At the ωB97M-V without VV10//ωB97X-D3(BJ) level, gaseous RuF2(CO)2 (name: dicarbonyldifluororuthenium) (remark: not checked against measurements; a ground state's spin is unsure) shows an isotropic static electronic polarizability of 9.08 Å^3. According to ωB97M-V without VV10//ωB97X-D3(BJ), gaseous RhI3 (name: rhodium triiodide) (remark: not checked against measurements; a ground state's spin is unsure) has an isotropic static electronic polarizability of 21.6 Å^3. At the ωB97M-V without VV10//ωB97X-D3(BJ) level, gaseous AlMe2(CH2SiMe3) (name: dimethyl(trimethylsilylmethyl)aluminium) (remark: not checked against measurements) shows an isotropic static electronic polarizability of 18.9 Å^3. At the ωB97M-V without VV10//ωB97X-D3(BJ) level, gaseous Mg(tBu)Cl (name: (tert-butyl)chloromagnesium) (remark: not checked against measurements) shows an isotropic static electronic polarizability of 13.9 Å^3. According to ωB97M-V without VV10//ωB97X-D3(BJ), gaseous Ru(EtCp)Me(CO) (name: carbonyl(ethylcyclopentadienyl)(methyl)ruthenium) (remark: not checked against measurements) has an isotropic static electronic polarizability of 20.8 Å^3. At the ωB97M-V without VV10//ωB97X-D3(BJ) level, gaseous ZnEt(SH) (name: ethyl(sulfanyl)zinc) (remark: not checked against measurements) shows an isotropic static electronic polarizability of 11.1 Å^3. At the ωB97M-V without VV10//ωB97X-D3(BJ) level, gaseous AsF2Br (name: bromodifluoroarsine) (remark: not checked against measurements) shows an isotropic static electronic polarizability of 7.84 Å^3. At the ωB97M-V without VV10//ωB97X-D3(BJ) level, gaseous Sb(NH2)2 (name: diamidoantimony) (remark: not checked against measurements) shows an isotropic static electronic polarizability of 9.56 Å^3. According to ωB97M-V without VV10//ωB97X-D3(BJ), gaseous GaMe2(NH3) (name: amminedimethylgallium) (remark: not checked against measurements) has an isotropic static electronic polarizability of 12.8 Å^3. According to ωB97M-V without VV10//ωB97X-D3(BJ), gaseous VCl3(NMe2) (name: trichloro(dimethylamido)vanadium) (remark: not checked against measurements) has an isotropic static electronic polarizability of 17.8 Å^3. According to ωB97M-V without VV10//ωB97X-D3(BJ), gaseous HfCl3(OSiMe3) (name: trichloro(trimethylsiloxo)hafnium) (remark: not checked against measurements) has an isotropic static electronic polarizability of 21.5 Å^3. According to ωB97M-V without VV10//ωB97X-D3(BJ), gaseous CH2OH (name: hydroxymethyl radical) (remark: not checked against measurements) has an isotropic static electronic polarizability of 3.19 Å^3. At the ωB97M-V without VV10//ωB97X-D3(BJ) level, gaseous Ru(PF3)2 (name: bis(trifluorophosphine)ruthenium) (remark: not checked against measurements; a ground state's spin is unsure) shows an isotropic static electronic polarizability of 12.7 Å^3. At the ωB97M-V without VV10//ωB97X-D3(BJ) level, gaseous Cu(acac)(OH2) (name: (acetylacetonato)(aqua)copper) (remark: not checked against measurements) shows an isotropic static electronic polarizability of 15.3 Å^3. At the ωB97M-V without VV10//ωB97X-D3(BJ) level, gaseous GeCl(NH2)3 (name: triaminochlorogermane) (remark: not checked against measurements) shows an isotropic static electronic polarizability of 10.6 Å^3. At the ωB97M-V without VV10//ωB97X-D3(BJ) level, gaseous Zr(NEt2)2 (name: bis(diethylamido)zirconium) (remark: not checked against measurements; a ground state's spin is unsure; spin-contaminated) shows an isotropic static electronic polarizability of 30.0 Å^3. At the ωB97M-V without VV10//ωB97X-D3(BJ) level, gaseous VO(OH)2 (name: dihydroxooxovanadium) (remark: not checked against measurements) shows an isotropic static electronic polarizability of 6.58 Å^3. At the ωB97M-V without VV10//ωB97X-D3(BJ) level, gaseous SiPhCl3 (name: trichloro(phenyl)silane) (remark: not checked against measurements) shows an isotropic static electronic polarizability of 19.8 Å^3. At the ωB97M-V without VV10//ωB97X-D3(BJ) level, gaseous Ta(NtBu) (name: (tert-butylimido)tantalum) (remark: not checked against measurements) shows an isotropic static electronic polarizability of 20.7 Å^3. At the ωB97M-V without VV10//ωB97X-D3(BJ) level, gaseous MoCl(OH) (name: chloro(hydroxo)molybdenum) (remark: not checked against measurements) shows an isotropic static electronic polarizability of 9.54 Å^3. According to ωB97M-V without VV10//ωB97X-D3(BJ), gaseous GaMe2(PH3) (name: dimethyl(phosphine)gallium) (remark: not checked against measurements) has an isotropic static electronic polarizability of 15.6 Å^3. At the ωB97M-V without VV10//ωB97X-D3(BJ) level, gaseous Fe(CO)4(NCMe) (name: (acetonitrile)tetracarbonyliron) (remark: not checked against measurements) shows an isotropic static electronic polarizability of 18.5 Å^3. According to ωB97M-V without VV10//ωB97X-D3(BJ), gaseous Ta(NtBu)(OH)3 (name: (tert-butylimido)trihydroxotantalum) (remark: not checked against measurements) has an isotropic static electronic polarizability of 16.7 Å^3. According to ωB97M-V without VV10//ωB97X-D3(BJ), gaseous ZrCp2Me (name: bis(cyclopentadienyl)(methyl)zirconium) (remark: not checked against measurements) has an isotropic static electronic polarizability of 23.3 Å^3. At the ωB97M-V without VV10//ωB97X-D3(BJ) level, gaseous MnMe2 (name: dimethylmanganese) (remark: not checked against measurements) shows an isotropic static electronic polarizability of 8.85 Å^3. At the ωB97M-V without VV10//ωB97X-D3(BJ) level, gaseous SiCl2(NMe3) (name: dichloro(trimethylamine)silicon) (remark: not checked against measurements) shows an isotropic static electronic polarizability of 15.9 Å^3. According to ωB97M-V without VV10//ωB97X-D3(BJ), gaseous AsH2(SiMe3) (name: (trimethylsilyl)arsine) (remark: not checked against measurements) has an isotropic static electronic polarizability of 14.9 Å^3. At the ωB97M-V without VV10//ωB97X-D3(BJ) level, gaseous In(O2CH)2 (name: bis(formato)indium) (remark: not checked against measurements) shows an isotropic static electronic polarizability of 10.7 Å^3. At the ωB97M-V without VV10//ωB97X-D3(BJ) level, gaseous CoMe (name: methylcobalt) (remark: not checked against measurements) shows an isotropic static electronic polarizability of 8.63 Å^3. According to ωB97M-V without VV10//ωB97X-D3(BJ), gaseous WClBr2 (name: dibromochlorotungsten) (remark: not checked against measurements) has an isotropic static electronic polarizability of 14.7 Å^3. According to ωB97M-V without VV10//ωB97X-D3(BJ), gaseous MoO2Cl2(NHMe2) (name: dichloro(dimethylamine)dioxomolybdenum) (remark: not checked against measurements) has an isotropic static electronic polarizability of 16.3 Å^3. According to ωB97M-V without VV10//ωB97X-D3(BJ), gaseous ScCl2(OiPr) (name: dichloro(isopropoxo)scandium) (remark: not checked against measurements) has an isotropic static electronic polarizability of 15.6 Å^3.